Computed values

Formula & Space group & System & Theory & Maximum spin magnetic moment on a single atom [Bohr magnetons] \\
\hline
FeSbSe & P2$_{1}$/c, monoclinic & (001) surface, 11.3 Å slab & r2SCAN+rVV10 & 2.828 \\